Computed values

HSE06 predicts that a N-on-As substitution next to a Ga-site vacancy in GaAs (most stable configuration of each charge state) (remark: it may have changed its form) has a thermodynamic transition level -2/-3 above the valence band edge for -2% biaxial strain on (001), in the most stable defect orientation of 0.670 eV.